Relaxed structures from a DFT study of CHOH adsorbed on Ir(111) precovered with 2.9 CH2CHCH2 per nm²

They can include metastable forms and reference structures, such as a clean host or a free molecule. Learned potentials proposed many of the starting structures, and made any amorphous part.

A slab (C10H17Ir96O), relaxed in rev-vdW-DF2 with the first 64 atoms held:
124
Lattice="10.9144 0 0 -5.4572 9.4522 0 0 0 27.5" pbc="T T F"
Ir 1.364 0.788 6
Ir 4.093 0.788 6
Ir 6.822 0.788 6
Ir 9.55 0.788 6
Ir 0 3.151 6
Ir 2.729 3.151 6
Ir 5.457 3.151 6
Ir 8.186 3.151 6
Ir -1.364 5.514 6
Ir 1.364 5.514 6
Ir 4.093 5.514 6
Ir 6.822 5.514 6
Ir -2.729 7.877 6
Ir 0 7.877 6
Ir 2.729 7.877 6
Ir 5.457 7.877 6
Ir 0 0 8.228
Ir 2.729 0 8.228
Ir 5.457 0 8.228
Ir 8.186 0 8.228
Ir -1.364 2.363 8.228
Ir 1.364 2.363 8.228
Ir 4.093 2.363 8.228
Ir 6.822 2.363 8.228
Ir -2.729 4.726 8.228
Ir 0 4.726 8.228
Ir 2.729 4.726 8.228
Ir 5.457 4.726 8.228
Ir -4.093 7.089 8.228
Ir -1.364 7.089 8.228
Ir 1.364 7.089 8.228
Ir 4.093 7.089 8.228
Ir 0 1.575 10.456
Ir 2.729 1.575 10.456
Ir 5.457 1.575 10.456
Ir 8.186 1.575 10.456
Ir -1.364 3.938 10.456
Ir 1.364 3.938 10.456
Ir 4.093 3.938 10.456
Ir 6.822 3.938 10.456
Ir -2.729 6.301 10.456
Ir 0 6.301 10.456
Ir 2.729 6.301 10.456
Ir 5.457 6.301 10.456
Ir -4.093 8.665 10.456
Ir -1.364 8.665 10.456
Ir 1.364 8.665 10.456
Ir 4.093 8.665 10.456
Ir 1.364 0.788 12.684
Ir 4.093 0.788 12.684
Ir 6.822 0.788 12.684
Ir 9.55 0.788 12.684
Ir 0 3.151 12.684
Ir 2.729 3.151 12.684
Ir 5.457 3.151 12.684
Ir 8.186 3.151 12.684
Ir -1.364 5.514 12.684
Ir 1.364 5.514 12.684
Ir 4.093 5.514 12.684
Ir 6.822 5.514 12.684
Ir -2.729 7.877 12.684
Ir 0 7.877 12.684
Ir 2.729 7.877 12.684
Ir 5.457 7.877 12.684
Ir 1.371 2.345 14.887
Ir -1.366 2.37 14.927
Ir 4.088 2.358 14.911
Ir 6.823 2.358 14.89
Ir -2.711 4.736 14.893
Ir 0.005 4.73 14.934
Ir 2.739 4.716 14.893
Ir 5.45 4.716 14.908
Ir -4.071 7.096 14.904
Ir -1.345 7.097 14.919
Ir 1.355 7.086 14.939
Ir 4.092 7.093 14.889
Ir -2.718 9.445 14.926
Ir 0.005 9.445 14.907
Ir 5.461 9.444 14.907
Ir 2.739 9.451 14.922
Ir -0.002 1.575 17.041
Ir 5.476 1.595 17.032
Ir 2.765 6.263 17.04
Ir 8.165 1.607 17.147
Ir 1.406 3.888 17.058
Ir 6.836 3.949 17.051
Ir -2.747 6.324 17.056
Ir 5.481 6.296 17.059
Ir 4.106 8.616 17.142
Ir -1.317 8.683 17.149
Ir 2.714 1.554 17.181
Ir -1.348 3.917 17.155
Ir 0.045 6.293 17.217
Ir -4.122 8.662 17.165
Ir 1.398 8.691 17.168
Ir 4.109 3.933 17.348
C 2.733 0.654 19.17
C 7.828 1.166 19.2
C 4.187 4.011 19.239
C 3.482 8.404 19.176
C 2.184 9.137 19.162
C -3.963 9.275 19.197
C -1.488 9.27 19.191
C -1.277 4.116 19.28
C -1.056 5.55 19.286
H 5.511 5.342 19.355
H -1.945 6.186 19.421
C 0.221 6.18 19.366
H 0.607 0.39 19.514
H 4.86 0.372 19.524
H 3.381 7.348 19.471
H 6.953 1.715 19.579
H 8.735 1.479 19.743
H -0.444 3.522 19.679
H 8.666 3.812 19.687
H 1.065 5.55 19.665
H 2.728 1.534 19.838
H 0.25 7.191 19.777
H -3.878 8.348 19.791
H -1.599 8.348 19.789
H 1.393 8.743 19.824
H 4.27 8.88 19.783
H 3.563 3.388 19.903
O 4.965 4.782 19.984

A slab (C10H17Ir96O), relaxed in rev-vdW-DF2 with the first 64 atoms held:
124
Lattice="10.9144 0 0 -5.4572 9.4522 0 0 0 27.5" pbc="T T F"
Ir 1.364 0.788 6
Ir 4.093 0.788 6
Ir 6.822 0.788 6
Ir 9.55 0.788 6
Ir 0 3.151 6
Ir 2.729 3.151 6
Ir 5.457 3.151 6
Ir 8.186 3.151 6
Ir -1.364 5.514 6
Ir 1.364 5.514 6
Ir 4.093 5.514 6
Ir 6.822 5.514 6
Ir -2.729 7.877 6
Ir 0 7.877 6
Ir 2.729 7.877 6
Ir 5.457 7.877 6
Ir 0 0 8.228
Ir 2.729 0 8.228
Ir 5.457 0 8.228
Ir 8.186 0 8.228
Ir -1.364 2.363 8.228
Ir 1.364 2.363 8.228
Ir 4.093 2.363 8.228
Ir 6.822 2.363 8.228
Ir -2.729 4.726 8.228
Ir 0 4.726 8.228
Ir 2.729 4.726 8.228
Ir 5.457 4.726 8.228
Ir -4.093 7.089 8.228
Ir -1.364 7.089 8.228
Ir 1.364 7.089 8.228
Ir 4.093 7.089 8.228
Ir 0 1.575 10.456
Ir 2.729 1.575 10.456
Ir 5.457 1.575 10.456
Ir 8.186 1.575 10.456
Ir -1.364 3.938 10.456
Ir 1.364 3.938 10.456
Ir 4.093 3.938 10.456
Ir 6.822 3.938 10.456
Ir -2.729 6.301 10.456
Ir 0 6.301 10.456
Ir 2.729 6.301 10.456
Ir 5.457 6.301 10.456
Ir -4.093 8.665 10.456
Ir -1.364 8.665 10.456
Ir 1.364 8.665 10.456
Ir 4.093 8.665 10.456
Ir 1.364 0.788 12.684
Ir 4.093 0.788 12.684
Ir 6.822 0.788 12.684
Ir 9.55 0.788 12.684
Ir 0 3.151 12.684
Ir 2.729 3.151 12.684
Ir 5.457 3.151 12.684
Ir 8.186 3.151 12.684
Ir -1.364 5.514 12.684
Ir 1.364 5.514 12.684
Ir 4.093 5.514 12.684
Ir 6.822 5.514 12.684
Ir -2.729 7.877 12.684
Ir 0 7.877 12.684
Ir 2.729 7.877 12.684
Ir 5.457 7.877 12.684
Ir 2.745 0 14.916
Ir 8.185 0.007 14.915
Ir -1.363 2.366 14.918
Ir 1.383 2.359 14.91
Ir 4.083 2.358 14.896
Ir 6.831 2.352 14.898
Ir -2.702 4.722 14.89
Ir 0.002 4.731 14.935
Ir 2.727 4.74 14.896
Ir 5.461 4.738 14.909
Ir -1.348 7.086 14.923
Ir 1.362 7.073 14.926
Ir 4.089 7.077 14.907
Ir 6.821 7.074 14.916
Ir -5.448 9.449 14.874
Ir -0.004 9.429 14.89
Ir 0.035 1.548 17.048
Ir 5.477 1.576 17.031
Ir 4.089 3.918 17.048
Ir 6.811 3.931 17.032
Ir -4.107 8.658 17.049
Ir 4.117 8.686 17.032
Ir 1.391 3.93 17.066
Ir -2.712 6.294 17.052
Ir 1.358 8.664 17.055
Ir -1.372 3.911 17.169
Ir 2.766 6.287 17.162
Ir -1.362 8.667 17.162
Ir 8.181 1.539 17.288
Ir 2.729 1.584 17.324
Ir 0.012 6.29 17.335
Ir 5.503 6.298 17.298
C 0.044 6.185 19.225
C 3.62 1.058 19.299
C 8.129 2.536 19.277
C -1.693 3.527 19.258
H 1.006 4.584 19.313
C 3.248 6.391 19.256
C 4.659 6.82 19.281
C -1.505 9.071 19.254
C 8.34 1.131 19.403
C 2.301 1.58 19.44
C 5.759 5.921 19.409
H 4.454 1.738 19.514
H 7.122 2.918 19.489
H 4.847 7.88 19.498
H 9.339 0.78 19.681
H 1.487 0.892 19.691
H -0.765 3.127 19.688
H -1.973 4.471 19.743
H 5.549 4.879 19.67
H 3.111 5.395 19.698
H 2.574 7.12 19.723
H -2.291 8.431 19.683
H -0.528 8.873 19.715
H 7.521 0.501 19.764
H 2.181 2.59 19.84
H 6.715 6.3 19.781
H -0.424 6.925 19.894
O 0.6 5.242 19.964

A slab (C10H17Ir96O), relaxed in rev-vdW-DF2 with the first 64 atoms held:
124
Lattice="10.9144 0 0 -5.4572 9.4522 0 0 0 27.5" pbc="T T F"
Ir 1.364 0.788 6
Ir 4.093 0.788 6
Ir 6.822 0.788 6
Ir 9.55 0.788 6
Ir 0 3.151 6
Ir 2.729 3.151 6
Ir 5.457 3.151 6
Ir 8.186 3.151 6
Ir -1.364 5.514 6
Ir 1.364 5.514 6
Ir 4.093 5.514 6
Ir 6.822 5.514 6
Ir -2.729 7.877 6
Ir 0 7.877 6
Ir 2.729 7.877 6
Ir 5.457 7.877 6
Ir 0 0 8.228
Ir 2.729 0 8.228
Ir 5.457 0 8.228
Ir 8.186 0 8.228
Ir -1.364 2.363 8.228
Ir 1.364 2.363 8.228
Ir 4.093 2.363 8.228
Ir 6.822 2.363 8.228
Ir -2.729 4.726 8.228
Ir 0 4.726 8.228
Ir 2.729 4.726 8.228
Ir 5.457 4.726 8.228
Ir -4.093 7.089 8.228
Ir -1.364 7.089 8.228
Ir 1.364 7.089 8.228
Ir 4.093 7.089 8.228
Ir 0 1.575 10.456
Ir 2.729 1.575 10.456
Ir 5.457 1.575 10.456
Ir 8.186 1.575 10.456
Ir -1.364 3.938 10.456
Ir 1.364 3.938 10.456
Ir 4.093 3.938 10.456
Ir 6.822 3.938 10.456
Ir -2.729 6.301 10.456
Ir 0 6.301 10.456
Ir 2.729 6.301 10.456
Ir 5.457 6.301 10.456
Ir -4.093 8.665 10.456
Ir -1.364 8.665 10.456
Ir 1.364 8.665 10.456
Ir 4.093 8.665 10.456
Ir 1.364 0.788 12.684
Ir 4.093 0.788 12.684
Ir 6.822 0.788 12.684
Ir 9.55 0.788 12.684
Ir 0 3.151 12.684
Ir 2.729 3.151 12.684
Ir 5.457 3.151 12.684
Ir 8.186 3.151 12.684
Ir -1.364 5.514 12.684
Ir 1.364 5.514 12.684
Ir 4.093 5.514 12.684
Ir 6.822 5.514 12.684
Ir -2.729 7.877 12.684
Ir 0 7.877 12.684
Ir 2.729 7.877 12.684
Ir 5.457 7.877 12.684
Ir 8.195 0.007 14.901
Ir 1.37 2.345 14.903
Ir -1.367 2.367 14.896
Ir 4.098 2.351 14.9
Ir 6.823 2.358 14.937
Ir -2.725 4.721 14.911
Ir 0.021 4.726 14.916
Ir 2.744 4.726 14.918
Ir 5.469 4.72 14.906
Ir -1.358 7.078 14.93
Ir 1.375 7.088 14.899
Ir 4.107 7.09 14.927
Ir 6.827 7.077 14.903
Ir -2.725 9.437 14.898
Ir -0.002 9.445 14.906
Ir 5.459 9.447 14.907
Ir -1.328 3.949 17.044
Ir 4.118 3.894 17.04
Ir -4.114 8.638 17.032
Ir 1.377 8.659 17.017
Ir 1.388 3.974 17.083
Ir -2.75 6.308 17.148
Ir 5.468 6.256 17.149
Ir 5.435 1.533 17.16
Ir 0.006 1.572 17.198
Ir 2.73 1.552 17.201
Ir 8.195 1.583 17.169
Ir 6.86 3.946 17.15
Ir 0.044 6.307 17.165
Ir 2.762 6.314 17.168
Ir -1.361 8.64 17.173
Ir 4.077 8.692 17.161
C 1.381 1.796 18.715
C 6.058 1.386 19.197
C 7.411 2.016 19.167
O 1.415 3.171 19.246
C 7.346 3.503 19.18
C 4.835 6.027 19.173
C 3.528 6.741 19.165
C -0.141 6.893 19.203
C -2.616 6.962 19.177
C -1.357 7.76 19.169
C 3.691 8.226 19.206
H 6.069 0.342 19.538
H 8.297 3.97 19.477
H 4.733 4.967 19.453
H -3.496 7.557 19.468
H 1.369 1.093 19.565
H 0.515 3.368 19.589
H 0.762 7.414 19.552
H 2.8 8.756 19.569
H 8.181 1.553 19.81
H 5.309 1.957 19.771
H 6.519 3.919 19.783
H -2.572 6.043 19.788
H -0.277 5.965 19.787
H 2.736 6.313 19.805
H 5.618 6.503 19.789
H 4.579 8.562 19.769
H -1.342 8.655 19.815

A slab (C10H17Ir96O), relaxed in rev-vdW-DF2 with the first 64 atoms held:
124
Lattice="10.9144 0 0 -5.4572 9.4522 0 0 0 27.5" pbc="T T F"
Ir 1.364 0.788 6
Ir 4.093 0.788 6
Ir 6.822 0.788 6
Ir 9.55 0.788 6
Ir 0 3.151 6
Ir 2.729 3.151 6
Ir 5.457 3.151 6
Ir 8.186 3.151 6
Ir -1.364 5.514 6
Ir 1.364 5.514 6
Ir 4.093 5.514 6
Ir 6.822 5.514 6
Ir -2.729 7.877 6
Ir 0 7.877 6
Ir 2.729 7.877 6
Ir 5.457 7.877 6
Ir 0 0 8.228
Ir 2.729 0 8.228
Ir 5.457 0 8.228
Ir 8.186 0 8.228
Ir -1.364 2.363 8.228
Ir 1.364 2.363 8.228
Ir 4.093 2.363 8.228
Ir 6.822 2.363 8.228
Ir -2.729 4.726 8.228
Ir 0 4.726 8.228
Ir 2.729 4.726 8.228
Ir 5.457 4.726 8.228
Ir -4.093 7.089 8.228
Ir -1.364 7.089 8.228
Ir 1.364 7.089 8.228
Ir 4.093 7.089 8.228
Ir 0 1.575 10.456
Ir 2.729 1.575 10.456
Ir 5.457 1.575 10.456
Ir 8.186 1.575 10.456
Ir -1.364 3.938 10.456
Ir 1.364 3.938 10.456
Ir 4.093 3.938 10.456
Ir 6.822 3.938 10.456
Ir -2.729 6.301 10.456
Ir 0 6.301 10.456
Ir 2.729 6.301 10.456
Ir 5.457 6.301 10.456
Ir -4.093 8.665 10.456
Ir -1.364 8.665 10.456
Ir 1.364 8.665 10.456
Ir 4.093 8.665 10.456
Ir 1.364 0.788 12.684
Ir 4.093 0.788 12.684
Ir 6.822 0.788 12.684
Ir 9.55 0.788 12.684
Ir 0 3.151 12.684
Ir 2.729 3.151 12.684
Ir 5.457 3.151 12.684
Ir 8.186 3.151 12.684
Ir -1.364 5.514 12.684
Ir 1.364 5.514 12.684
Ir 4.093 5.514 12.684
Ir 6.822 5.514 12.684
Ir -2.729 7.877 12.684
Ir 0 7.877 12.684
Ir 2.729 7.877 12.684
Ir 5.457 7.877 12.684
Ir 0.015 0.008 14.937
Ir -1.343 2.361 14.921
Ir 1.372 2.351 14.89
Ir 4.098 2.365 14.903
Ir 6.826 2.361 14.877
Ir -2.706 4.724 14.937
Ir 0.004 4.725 14.888
Ir 2.741 4.716 14.913
Ir 5.458 4.729 14.914
Ir -4.085 7.082 14.916
Ir -1.367 7.089 14.918
Ir 1.359 7.1 14.913
Ir 4.107 7.083 14.883
Ir -2.725 9.433 14.924
Ir -0.01 9.429 14.907
Ir 2.716 9.436 14.907
Ir 5.473 1.583 17.043
Ir 6.829 3.877 17.048
Ir 0.01 6.28 17.046
Ir 4.068 8.656 17.039
Ir 2.748 1.563 17.05
Ir 8.166 1.558 17.054
Ir 1.397 3.946 17.053
Ir 2.744 6.294 17.068
Ir 5.452 6.316 17.145
Ir 0.013 1.55 17.169
Ir -1.37 3.933 17.189
Ir -2.725 6.26 17.151
Ir -1.368 8.644 17.153
Ir -4.112 8.666 17.16
Ir 4.114 3.914 17.328
Ir 1.384 8.655 17.321
C 4.039 3.885 19.219
C -3.418 6.021 19.163
C 6.186 6.716 19.151
C -4.58 8.194 19.186
C -0.95 8.704 19.247
C 0.068 1.714 19.308
C -0.006 3.144 19.254
H 0.942 3.707 19.334
C -1.226 3.888 19.328
C 0.444 9.186 19.29
H 7.4 4.96 19.436
H 2.988 5.427 19.374
C 1.579 8.337 19.447
H 6.043 0.806 19.484
H 5.412 8.694 19.506
H 10.098 1.222 19.732
H 1.017 1.307 19.668
H 8.832 3.344 19.743
H -1.13 4.913 19.695
H 1.402 7.293 19.725
H -1.059 7.694 19.664
H -1.662 9.402 19.71
H 5.402 6.296 19.802
H -2.659 6.504 19.804
H -3.727 8.547 19.791
H 2.508 8.761 19.836
H 4.528 3.129 19.856
O 3.399 4.753 19.997

A slab (C10H17Ir96O), relaxed in rev-vdW-DF2 with the first 64 atoms held:
124
Lattice="10.9144 0 0 -5.4572 9.4522 0 0 0 27.5" pbc="T T F"
Ir 1.364 0.788 6
Ir 4.093 0.788 6
Ir 6.822 0.788 6
Ir 9.55 0.788 6
Ir 0 3.151 6
Ir 2.729 3.151 6
Ir 5.457 3.151 6
Ir 8.186 3.151 6
Ir -1.364 5.514 6
Ir 1.364 5.514 6
Ir 4.093 5.514 6
Ir 6.822 5.514 6
Ir -2.729 7.877 6
Ir 0 7.877 6
Ir 2.729 7.877 6
Ir 5.457 7.877 6
Ir 0 0 8.228
Ir 2.729 0 8.228
Ir 5.457 0 8.228
Ir 8.186 0 8.228
Ir -1.364 2.363 8.228
Ir 1.364 2.363 8.228
Ir 4.093 2.363 8.228
Ir 6.822 2.363 8.228
Ir -2.729 4.726 8.228
Ir 0 4.726 8.228
Ir 2.729 4.726 8.228
Ir 5.457 4.726 8.228
Ir -4.093 7.089 8.228
Ir -1.364 7.089 8.228
Ir 1.364 7.089 8.228
Ir 4.093 7.089 8.228
Ir 0 1.575 10.456
Ir 2.729 1.575 10.456
Ir 5.457 1.575 10.456
Ir 8.186 1.575 10.456
Ir -1.364 3.938 10.456
Ir 1.364 3.938 10.456
Ir 4.093 3.938 10.456
Ir 6.822 3.938 10.456
Ir -2.729 6.301 10.456
Ir 0 6.301 10.456
Ir 2.729 6.301 10.456
Ir 5.457 6.301 10.456
Ir -4.093 8.665 10.456
Ir -1.364 8.665 10.456
Ir 1.364 8.665 10.456
Ir 4.093 8.665 10.456
Ir 1.364 0.788 12.684
Ir 4.093 0.788 12.684
Ir 6.822 0.788 12.684
Ir 9.55 0.788 12.684
Ir 0 3.151 12.684
Ir 2.729 3.151 12.684
Ir 5.457 3.151 12.684
Ir 8.186 3.151 12.684
Ir -1.364 5.514 12.684
Ir 1.364 5.514 12.684
Ir 4.093 5.514 12.684
Ir 6.822 5.514 12.684
Ir -2.729 7.877 12.684
Ir 0 7.877 12.684
Ir 2.729 7.877 12.684
Ir 5.457 7.877 12.684
Ir 0.008 0.008 14.92
Ir 8.184 0.008 14.887
Ir -1.343 2.363 14.911
Ir 1.37 2.36 14.92
Ir 4.101 2.361 14.913
Ir 6.832 2.364 14.919
Ir -2.719 4.709 14.932
Ir 0.014 4.709 14.903
Ir 2.739 4.719 14.931
Ir 5.463 4.71 14.91
Ir -1.363 7.079 14.906
Ir 1.37 7.092 14.898
Ir 4.091 7.076 14.899
Ir 6.826 7.067 14.891
Ir -2.721 9.45 14.895
Ir 0.004 9.451 14.927
Ir 2.757 1.52 17.049
Ir 8.231 1.573 17.046
Ir 0.016 6.293 17.014
Ir 5.439 6.314 17.047
Ir 5.498 1.579 17.15
Ir 4.105 3.896 17.145
Ir 6.794 3.952 17.148
Ir -4.072 8.619 17.062
Ir 4.088 8.653 17.067
Ir -1.317 3.946 17.151
Ir 1.392 3.954 17.16
Ir -2.727 6.28 17.175
Ir 2.721 6.335 17.171
Ir -1.377 8.622 17.172
Ir 1.37 8.672 17.167
Ir 0.028 1.541 17.343
C 6.01 1.14 19.174
C 0.053 1.407 19.233
C 3.47 3.667 19.169
C 2.163 4.382 19.16
C -1.507 4.508 19.198
C 6.935 4.595 19.181
C -2.716 5.383 19.166
C 2.327 5.866 19.207
C -0.745 8.479 19.202
C 0.61 9.104 19.166
H 3.371 2.605 19.449
H 5.071 9.032 19.359
H 6.97 1.598 19.461
H 6.062 5.193 19.481
H -0.736 7.434 19.544
H -0.603 5.021 19.555
H 1.434 6.394 19.569
H 5.195 1.566 19.785
H -1.66 3.575 19.767
H 6.981 3.67 19.781
H 1.377 3.97 19.82
H 4.252 4.142 19.787
H 3.213 6.199 19.775
H -2.693 6.284 19.805
H 1.383 8.643 19.805
H -1.489 9.052 19.78
H 0.281 2.258 19.898
O -0.182 0.34 19.979

A slab (C9H15Ir96), relaxed in rev-vdW-DF2 with the first 64 atoms held:
120
Lattice="10.9144 0 0 -5.4572 9.4522 0 0 0 27.5" pbc="T T F"
Ir 1.364 0.788 6
Ir 4.093 0.788 6
Ir 6.822 0.788 6
Ir 9.55 0.788 6
Ir 0 3.151 6
Ir 2.729 3.151 6
Ir 5.457 3.151 6
Ir 8.186 3.151 6
Ir -1.364 5.514 6
Ir 1.364 5.514 6
Ir 4.093 5.514 6
Ir 6.822 5.514 6
Ir -2.729 7.877 6
Ir 0 7.877 6
Ir 2.729 7.877 6
Ir 5.457 7.877 6
Ir 0 0 8.228
Ir 2.729 0 8.228
Ir 5.457 0 8.228
Ir 8.186 0 8.228
Ir -1.364 2.363 8.228
Ir 1.364 2.363 8.228
Ir 4.093 2.363 8.228
Ir 6.822 2.363 8.228
Ir -2.729 4.726 8.228
Ir 0 4.726 8.228
Ir 2.729 4.726 8.228
Ir 5.457 4.726 8.228
Ir -4.093 7.089 8.228
Ir -1.364 7.089 8.228
Ir 1.364 7.089 8.228
Ir 4.093 7.089 8.228
Ir 0 1.575 10.456
Ir 2.729 1.575 10.456
Ir 5.457 1.575 10.456
Ir 8.186 1.575 10.456
Ir -1.364 3.938 10.456
Ir 1.364 3.938 10.456
Ir 4.093 3.938 10.456
Ir 6.822 3.938 10.456
Ir -2.729 6.301 10.456
Ir 0 6.301 10.456
Ir 2.729 6.301 10.456
Ir 5.457 6.301 10.456
Ir -4.093 8.665 10.456
Ir -1.364 8.665 10.456
Ir 1.364 8.665 10.456
Ir 4.093 8.665 10.456
Ir 1.364 0.788 12.684
Ir 4.093 0.788 12.684
Ir 6.822 0.788 12.684
Ir 9.55 0.788 12.684
Ir 0 3.151 12.684
Ir 2.729 3.151 12.684
Ir 5.457 3.151 12.684
Ir 8.186 3.151 12.684
Ir -1.364 5.514 12.684
Ir 1.364 5.514 12.684
Ir 4.093 5.514 12.684
Ir 6.822 5.514 12.684
Ir -2.729 7.877 12.684
Ir 0 7.877 12.684
Ir 2.729 7.877 12.684
Ir 5.457 7.877 12.684
Ir 8.196 -0.001 14.926
Ir 1.361 2.341 14.889
Ir 4.088 2.338 14.893
Ir -1.367 2.372 14.936
Ir 6.833 2.352 14.894
Ir -2.71 4.734 14.898
Ir -0.006 4.73 14.934
Ir 2.722 4.724 14.881
Ir 5.464 4.723 14.896
Ir -4.072 7.098 14.912
Ir -1.35 7.096 14.92
Ir 1.351 7.09 14.942
Ir 4.093 7.103 14.893
Ir -2.722 9.442 14.927
Ir 0.007 9.44 14.908
Ir 5.46 9.444 14.912
Ir -0.002 1.577 17.048
Ir 5.46 1.604 17.034
Ir 2.763 6.246 17.044
Ir 8.16 1.602 17.149
Ir 1.416 3.895 17.06
Ir 4.1 3.929 17.072
Ir 6.808 3.95 17.059
Ir -2.753 6.323 17.062
Ir 5.47 6.272 17.066
Ir 4.104 8.611 17.146
Ir 2.732 1.569 17.194
Ir -1.356 3.918 17.165
Ir 0.049 6.293 17.201
Ir -4.124 8.668 17.162
Ir -1.319 8.684 17.155
Ir 1.394 8.686 17.168
C 2.735 0.657 19.177
C 7.81 1.151 19.2
C 3.485 8.402 19.179
C 2.178 9.12 19.164
C -1.505 9.25 19.201
C -3.979 9.309 19.194
C -1.318 4.079 19.298
C -1.121 5.511 19.285
C 0.15 6.163 19.347
H -2.021 6.135 19.405
H 4.85 0.329 19.549
H 0.599 0.444 19.497
H 3.401 7.345 19.476
H 6.929 1.695 19.572
H 8.712 1.47 19.747
H -0.478 3.497 19.696
H 8.624 3.76 19.686
H 0.998 5.544 19.661
H 2.756 1.557 19.817
H 0.16 7.173 19.76
H -1.644 8.322 19.783
H -3.925 8.38 19.789
H 1.39 8.714 19.822
H 4.267 8.894 19.781
